r2SCAN+rVV10//rev-vdW-DF2 gives H2 adsorbed on Ru(10-15) precovered with 1.8 dmbd per nm² (1.69 nm² cell, dmbd: 2,3-dimethylbutadiene) (remark: the same calculation in rev-vdW-DF2 missed its lab check on clean surfaces; an adsorbed state may be short-lived; it may split as it lands) an adsorption energy (negative if bound) of -0.71 eV.

PBEsol gives trinickel aluminide [Pm-3m] (L12 structure, in shear on (111) along [-1-12], other stresses relaxed) (remark: not checked against measurements; in PBEsol an instability sets in before the peak) an engineering shear strain at the peak stress of 28 %.